Task: estimate the r²SCAN+rVV10 result for a free-standing (111) film of 5 cation layers cut from monoclinic (P21/c) ZrO2 (with 3 HCl taken up on each face per 49 Å² cell) (remark: the same calculation in HSE06 missed its lab check; sensitive to the arrangement of H; the k-mesh can miss a band edge).
Answer: ionisation energy (from the bulk band edge, mean of both faces) 8.34 eV

Q: What does PW6B95-D3(BJ)//ωB97X-D3(BJ) give for the gas-phase ligand exchange via proton transfer RhCl(CO)₂ + (CH₃)₂NNH₂ → Rh(CH₃N(CH₃)NH)(CO)₂ + HCl (remark: the same calculation in ωB97M-V missed its lab check on transition metals' reaction enthalpies)?
A: The reaction enthalpy at 298 K is -13.7 kJ/mol.